Calculated properties

Within binary-encounter-Bethe (BEB) theory on G0W0 levels//ωB97X-D3(BJ), gaseous ScBr3 (name: scandium tribromide) (remark: not checked against measurements) is found to have a Maxwellian-averaged ionization rate coefficient at an electron temperature of 2 eV of 4.9e-16 m³/s, a Maxwellian-averaged ionization rate coefficient at an electron temperature of 3 eV of 4.3e-15 m³/s, a Maxwellian-averaged ionization rate coefficient at an electron temperature of 5 eV of 2.8e-14 m³/s and a Maxwellian-averaged ionization rate coefficient at an electron temperature of 10 eV of 1.3e-13 m³/s.
Within binary-encounter-Bethe (BEB) theory on Hartree-Fock orbitals with an ωB97M-V threshold, gaseous MoCl5(py) (name: pentachloro(pyridine)molybdenum) (remark: not checked against measurements; its ionization threshold is unsure) is found to have a Maxwellian-averaged ionization rate coefficient at an electron temperature of 2 eV of 5.3e-16 m³/s, a Maxwellian-averaged ionization rate coefficient at an electron temperature of 3 eV of 4.9e-15 m³/s, a Maxwellian-averaged ionization rate coefficient at an electron temperature of 5 eV of 3.6e-14 m³/s and a Maxwellian-averaged ionization rate coefficient at an electron temperature of 10 eV of 2e-13 m³/s.
gaseous FeH2(CO) (name: carbonyldihydridoiron) was studied in binary-encounter-Bethe (BEB) theory on G0W0 levels//ωB97X-D3(BJ) (remark: not checked against measurements; a ground state's spin is unsure), where its Maxwellian-averaged ionization rate coefficient at an electron temperature of 2 eV equals 2.7e-16 m³/s, its Maxwellian-averaged ionization rate coefficient at an electron temperature of 3 eV equals 1.9e-15 m³/s, its Maxwellian-averaged ionization rate coefficient at an electron temperature of 5 eV equals 1.1e-14 m³/s and its Maxwellian-averaged ionization rate coefficient at an electron temperature of 10 eV equals 5.3e-14 m³/s.
Within binary-encounter-Bethe (BEB) theory on G0W0 levels//ωB97X-D3(BJ), gaseous ZnMe(OPh) (name: methyl(phenoxo)zinc) (remark: not checked against measurements) is found to have a Maxwellian-averaged ionization rate coefficient at an electron temperature of 2 eV of 8.4e-16 m³/s, a Maxwellian-averaged ionization rate coefficient at an electron temperature of 3 eV of 5.6e-15 m³/s, a Maxwellian-averaged ionization rate coefficient at an electron temperature of 5 eV of 3.2e-14 m³/s and a Maxwellian-averaged ionization rate coefficient at an electron temperature of 10 eV of 1.5e-13 m³/s.
Within binary-encounter-Bethe (BEB) theory on G0W0 levels//ωB97X-D3(BJ), gaseous GeBr2 (name: dibromogermylene) (remark: not checked against measurements) is found to have a Maxwellian-averaged ionization rate coefficient at an electron temperature of 2 eV of 5e-16 m³/s, a Maxwellian-averaged ionization rate coefficient at an electron temperature of 3 eV of 3.9e-15 m³/s, a Maxwellian-averaged ionization rate coefficient at an electron temperature of 5 eV of 2.4e-14 m³/s and a Maxwellian-averaged ionization rate coefficient at an electron temperature of 10 eV of 1.1e-13 m³/s.
Within binary-encounter-Bethe (BEB) theory on G0W0 levels//ωB97X-D3(BJ), gaseous NiO2 (name: nickel dioxide) (remark: not checked against measurements; a ground state's spin is unsure) is found to have a Maxwellian-averaged ionization rate coefficient at an electron temperature of 2 eV of 8e-17 m³/s, a Maxwellian-averaged ionization rate coefficient at an electron temperature of 3 eV of 8.3e-16 m³/s, a Maxwellian-averaged ionization rate coefficient at an electron temperature of 5 eV of 6.4e-15 m³/s and a Maxwellian-averaged ionization rate coefficient at an electron temperature of 10 eV of 3.7e-14 m³/s.
Within binary-encounter-Bethe (BEB) theory on G0W0 levels//ωB97X-D3(BJ), gaseous SbMe (name: methylantimony) (remark: not checked against measurements) is found to have a Maxwellian-averaged ionization rate coefficient at an electron temperature of 2 eV of 7.5e-16 m³/s, a Maxwellian-averaged ionization rate coefficient at an electron temperature of 3 eV of 4.3e-15 m³/s, a Maxwellian-averaged ionization rate coefficient at an electron temperature of 5 eV of 2.1e-14 m³/s and a Maxwellian-averaged ionization rate coefficient at an electron temperature of 10 eV of 8.1e-14 m³/s.
Within binary-encounter-Bethe (BEB) theory on Hartree-Fock orbitals with an ωB97M-V threshold, gaseous Sb(SiMe3)Cl2 (name: dichloro(trimethylsilyl)antimony) (remark: not checked against measurements) is found to have a Maxwellian-averaged ionization rate coefficient at an electron temperature of 2 eV of 6.7e-16 m³/s, a Maxwellian-averaged ionization rate coefficient at an electron temperature of 3 eV of 5e-15 m³/s, a Maxwellian-averaged ionization rate coefficient at an electron temperature of 5 eV of 3.2e-14 m³/s and a Maxwellian-averaged ionization rate coefficient at an electron temperature of 10 eV of 1.6e-13 m³/s.
gaseous MoO2ClBr (name: bromochlorodioxomolybdenum) was studied in binary-encounter-Bethe (BEB) theory on G0W0 levels//ωB97X-D3(BJ) (remark: not checked against measurements), where its Maxwellian-averaged ionization rate coefficient at an electron temperature of 2 eV equals 2e-16 m³/s, its Maxwellian-averaged ionization rate coefficient at an electron temperature of 3 eV equals 2.1e-15 m³/s, its Maxwellian-averaged ionization rate coefficient at an electron temperature of 5 eV equals 1.6e-14 m³/s and its Maxwellian-averaged ionization rate coefficient at an electron temperature of 10 eV equals 9.1e-14 m³/s.
Within binary-encounter-Bethe (BEB) theory on G0W0 levels//ωB97X-D3(BJ), gaseous Rh(hfac)(C2H4) (name: (ethylene)(hexafluoroacetylacetonato)rhodium) (remark: not checked against measurements) is found to have a Maxwellian-averaged ionization rate coefficient at an electron temperature of 2 eV of 8.7e-16 m³/s, a Maxwellian-averaged ionization rate coefficient at an electron temperature of 3 eV of 5.9e-15 m³/s, a Maxwellian-averaged ionization rate coefficient at an electron temperature of 5 eV of 3.5e-14 m³/s and a Maxwellian-averaged ionization rate coefficient at an electron temperature of 10 eV of 1.8e-13 m³/s.
Within binary-encounter-Bethe (BEB) theory on G0W0 levels//ωB97X-D3(BJ), gaseous BEt3 (name: triethylborane) (remark: not checked against measurements) is found to have a Maxwellian-averaged ionization rate coefficient at an electron temperature of 2 eV of 3.5e-16 m³/s, a Maxwellian-averaged ionization rate coefficient at an electron temperature of 3 eV of 3.4e-15 m³/s, a Maxwellian-averaged ionization rate coefficient at an electron temperature of 5 eV of 2.5e-14 m³/s and a Maxwellian-averaged ionization rate coefficient at an electron temperature of 10 eV of 1.4e-13 m³/s.
gaseous Ir(CO)(N2) (name: carbonyl(dinitrogen)iridium) was studied in binary-encounter-Bethe (BEB) theory on G0W0 levels//ωB97X-D3(BJ) (remark: not checked against measurements), where its Maxwellian-averaged ionization rate coefficient at an electron temperature of 2 eV equals 8.4e-16 m³/s, its Maxwellian-averaged ionization rate coefficient at an electron temperature of 3 eV equals 5e-15 m³/s, its Maxwellian-averaged ionization rate coefficient at an electron temperature of 5 eV equals 2.5e-14 m³/s and its Maxwellian-averaged ionization rate coefficient at an electron temperature of 10 eV equals 1.1e-13 m³/s.
Within binary-encounter-Bethe (BEB) theory on G0W0 levels//ωB97X-D3(BJ), gaseous WCl5(NCMe) (name: (acetonitrile)pentachlorotungsten) (remark: not checked against measurements) is found to have a Maxwellian-averaged ionization rate coefficient at an electron temperature of 2 eV of 8.5e-16 m³/s, a Maxwellian-averaged ionization rate coefficient at an electron temperature of 3 eV of 6.9e-15 m³/s, a Maxwellian-averaged ionization rate coefficient at an electron temperature of 5 eV of 4.4e-14 m³/s and a Maxwellian-averaged ionization rate coefficient at an electron temperature of 10 eV of 2.2e-13 m³/s.
Within binary-encounter-Bethe (BEB) theory on G0W0 levels//ωB97X-D3(BJ), gaseous ZnH(OSiMe3) (name: hydrido(trimethylsiloxo)zinc) (remark: not checked against measurements) is found to have a Maxwellian-averaged ionization rate coefficient at an electron temperature of 2 eV of 3.3e-16 m³/s, a Maxwellian-averaged ionization rate coefficient at an electron temperature of 3 eV of 3.1e-15 m³/s, a Maxwellian-averaged ionization rate coefficient at an electron temperature of 5 eV of 2.2e-14 m³/s and a Maxwellian-averaged ionization rate coefficient at an electron temperature of 10 eV of 1.2e-13 m³/s.
gaseous S(NEtMe)2 (name: bis(ethylmethylamido)sulfur) was studied in binary-encounter-Bethe (BEB) theory on G0W0 levels//ωB97X-D3(BJ) (remark: not checked against measurements), where its Maxwellian-averaged ionization rate coefficient at an electron temperature of 2 eV equals 9.4e-16 m³/s, its Maxwellian-averaged ionization rate coefficient at an electron temperature of 3 eV equals 6.5e-15 m³/s, its Maxwellian-averaged ionization rate coefficient at an electron temperature of 5 eV equals 3.8e-14 m³/s and its Maxwellian-averaged ionization rate coefficient at an electron temperature of 10 eV equals 1.9e-13 m³/s.
Within binary-encounter-Bethe (BEB) theory on G0W0 levels//ωB97X-D3(BJ), gaseous ZnCl(O2CH) (name: chloro(formato)zinc) (remark: not checked against measurements) is found to have a Maxwellian-averaged ionization rate coefficient at an electron temperature of 2 eV of 1.4e-16 m³/s, a Maxwellian-averaged ionization rate coefficient at an electron temperature of 3 eV of 1.4e-15 m³/s, a Maxwellian-averaged ionization rate coefficient at an electron temperature of 5 eV of 1.1e-14 m³/s and a Maxwellian-averaged ionization rate coefficient at an electron temperature of 10 eV of 6.2e-14 m³/s.
Within binary-encounter-Bethe (BEB) theory on G0W0 levels//ωB97X-D3(BJ), gaseous InCl(NH2)2 (name: diamidochloroindium) (remark: not checked against measurements) is found to have a Maxwellian-averaged ionization rate coefficient at an electron temperature of 2 eV of 3.6e-16 m³/s, a Maxwellian-averaged ionization rate coefficient at an electron temperature of 3 eV of 3e-15 m³/s, a Maxwellian-averaged ionization rate coefficient at an electron temperature of 5 eV of 1.9e-14 m³/s and a Maxwellian-averaged ionization rate coefficient at an electron temperature of 10 eV of 9.4e-14 m³/s.
gaseous PdMe2(PMe3) (name: dimethyl(trimethylphosphine)palladium) was studied in binary-encounter-Bethe (BEB) theory on Hartree-Fock orbitals with an ωB97M-V threshold (remark: not checked against measurements), where its Maxwellian-averaged ionization rate coefficient at an electron temperature of 2 eV equals 9.7e-16 m³/s, its Maxwellian-averaged ionization rate coefficient at an electron temperature of 3 eV equals 6.2e-15 m³/s, its Maxwellian-averaged ionization rate coefficient at an electron temperature of 5 eV equals 3.5e-14 m³/s and its Maxwellian-averaged ionization rate coefficient at an electron temperature of 10 eV equals 1.7e-13 m³/s.
Within binary-encounter-Bethe (BEB) theory on G0W0 levels//ωB97X-D3(BJ), gaseous CuCp(thf) (name: (cyclopentadienyl)(tetrahydrofuran)copper) (remark: not checked against measurements) is found to have a Maxwellian-averaged ionization rate coefficient at an electron temperature of 2 eV of 1.4e-15 m³/s, a Maxwellian-averaged ionization rate coefficient at an electron temperature of 3 eV of 8.1e-15 m³/s, a Maxwellian-averaged ionization rate coefficient at an electron temperature of 5 eV of 4.3e-14 m³/s and a Maxwellian-averaged ionization rate coefficient at an electron temperature of 10 eV of 2e-13 m³/s.
Within binary-encounter-Bethe (BEB) theory on G0W0 levels//ωB97X-D3(BJ), gaseous RuCpEt(CO) (name: carbonyl(cyclopentadienyl)(ethyl)ruthenium) (remark: not checked against measurements) is found to have a Maxwellian-averaged ionization rate coefficient at an electron temperature of 2 eV of 1.5e-15 m³/s, a Maxwellian-averaged ionization rate coefficient at an electron temperature of 3 eV of 9.1e-15 m³/s, a Maxwellian-averaged ionization rate coefficient at an electron temperature of 5 eV of 4.7e-14 m³/s and a Maxwellian-averaged ionization rate coefficient at an electron temperature of 10 eV of 2.1e-13 m³/s.
Within binary-encounter-Bethe (BEB) theory on G0W0 levels//ωB97X-D3(BJ), gaseous SiMeCl2 (name: dichloro(methyl)silicon) (remark: not checked against measurements) is found to have a Maxwellian-averaged ionization rate coefficient at an electron temperature of 2 eV of 3.3e-16 m³/s, a Maxwellian-averaged ionization rate coefficient at an electron temperature of 3 eV of 2.7e-15 m³/s, a Maxwellian-averaged ionization rate coefficient at an electron temperature of 5 eV of 1.8e-14 m³/s and a Maxwellian-averaged ionization rate coefficient at an electron temperature of 10 eV of 9.5e-14 m³/s.
Within binary-encounter-Bethe (BEB) theory on Hartree-Fock orbitals with an ωB97M-V threshold, gaseous NbCl5(NHMe2) (name: pentachloro(dimethylamine)niobium) (remark: not checked against measurements) is found to have a Maxwellian-averaged ionization rate coefficient at an electron temperature of 2 eV of 3.4e-16 m³/s, a Maxwellian-averaged ionization rate coefficient at an electron temperature of 3 eV of 3.6e-15 m³/s, a Maxwellian-averaged ionization rate coefficient at an electron temperature of 5 eV of 2.9e-14 m³/s and a Maxwellian-averaged ionization rate coefficient at an electron temperature of 10 eV of 1.7e-13 m³/s.
Within binary-encounter-Bethe (BEB) theory on G0W0 levels//ωB97X-D3(BJ), gaseous BBr3(NHMe2) (name: tribromo(dimethylamine)boron) (remark: not checked against measurements) is found to have a Maxwellian-averaged ionization rate coefficient at an electron temperature of 2 eV of 9e-16 m³/s, a Maxwellian-averaged ionization rate coefficient at an electron temperature of 3 eV of 6.8e-15 m³/s, a Maxwellian-averaged ionization rate coefficient at an electron temperature of 5 eV of 4e-14 m³/s and a Maxwellian-averaged ionization rate coefficient at an electron temperature of 10 eV of 1.9e-13 m³/s.